Computed values

LDA gives $\mathrm{V_{Tl}}^{0}$ (6-fold site) in CaF$_{6}$HgTl$_{2}$ [No. 1] (30-site supercell) a total magnetic moment per cell of 1 μ_B and a largest atomic spin magnetic moment of 0.403 μ_B.

MS0 predicts that V substituting for Cr in Sc2CrH6 [Fm-3m] (1 in 4) (remark: doubtful: the run may have ended in a false, metastable or unconverged electronic or spin state) has a theoretical largest spacing between adjacent energy levels near the Fermi level of 0.413 eV and a theoretical HOMO-LUMO energy gap ΔE$_{HL}$ of 0.000 eV.